Within TPSS, Rb$_2$AsGeH [P2$_1$/m, #11] is found to have a calculated band gap E$_g$ of 0.42 eV.